First-principles data

- Cd$_{2}$GeSiAsP$_{3}$ (space group #1): r²SCAN bulk modulus 75 GPa
- Pd5Sb3 (space group C2/c), (40-1) surface: r²SCAN (remark: perhaps lowered by a distortion) surface energy 0.70 J/m2
- RaB$_{2}$O$_{4}$ (space group #148): r2SCAN+rVV10 bulk modulus 44 GPa
- Y$_{2}$MgGeO$_{6}$ (space group #146): HSE06 theoretical band gap 6.52 eV
- CsSc$_{10}$Hf$_{4}$S$_{24}$ (space group #10): r2SCAN+rVV10 mean surface energy of the equilibrium shape 0.25 J/m², share of the equilibrium shape on its main form of face 73 %, flatness of the equilibrium shape 5.01, elongation of the equilibrium shape 1.03, sphericity of the equilibrium shape 0.59, formation energy of a 5 nm particle -1.929 eV per atom
- Tc3Ge2As (space group P212121): r2SCAN+rVV10 density 9.79 g/cm³, energy above competing phases 41 meV/atom, cohesive energy 5.38 eV/atom, states at Fermi level 0.72 per eV per atom
- Ba2PdH4 (space group P21/c), (10-2) surface: r2SCAN+rVV10 ionization energy 3.68 eV
- Tm₂MgCS₂ (space group No. 164), against: TiO2: G0W0 from r2SCAN (remark: 4f levels left out) theoretical band gap by G0W0 1.36 eV
- K3Yb2(PO4)3 (space group Ia-3d): r²SCAN (remark: the magnetic order is undecided) net moment 0.00 μB/atom
- YFe$_{11}$Ga (space group #129): r²SCAN shear modulus 48 GPa, Young's modulus 128 GPa
- SrGdO2F (space group Pnma): r²SCAN shear modulus 44 GPa, Young's modulus 113 GPa
- Pt$_{4}$Si (space group #65): r²SCAN volume 15.4 Å³/atom
- RbBa$_{2}$Sr$_{2}$Ca$_{2}$H$_{5}$S$_{4}$ (space group #68): an estimate of Ce³⁺'s light (r2SCAN+U ΔSCF and a learned potential's force constants) estimated Stokes shift of Ce³⁺ 0.38 eV, estimated width of each of Ce³⁺'s two emission bands at 300 K 324 meV
- V$_{2}$Ru (space group #139), (116) face: r²SCAN work function 4.07 eV
- K$_{2}$Ag$_{8}$MnAl$_{5}$F$_{28}$ (space group #10), (010) face: the study of adsorption in HSE06 (starting from r2SCAN+rVV10's structures) (remark: on one of two sides that nearly tie) adsorption energy of CO by HSE06 -0.74 eV
- MgBeS$_{2}$ (space group #122): HSE06 theoretical least direct gap 4.18 eV